Computed values

AlCl3 (aluminum chloride), Ge_Al in a sheet, x_Ge = 25% by DFT-PBEsol => electron affinity 6.12 eV
VO2 (vanadium dioxide), thin film exposing the (100) face, thickness ≈ 9 Å, Se substituted for the outermost O by PBEsol+U (remark: doubtful) => work function 5.30 eV